We ran DFT-HSE06 on a (010) slab of YNbN2O (space group Pmc2_1, No. 26) (6.2 Å film) and found that its surface energy γ is 0.67 J/m^2.
When Zr substituting for Ti (8-fold site) in Ti5Si3O (space group P63/mcm) (3.33% Zr) is calculated with r2SCAN+D3(BJ)-ATM, the average DOS within approximately ±0.4 eV of the Fermi level is 0.503 states/eV per atom.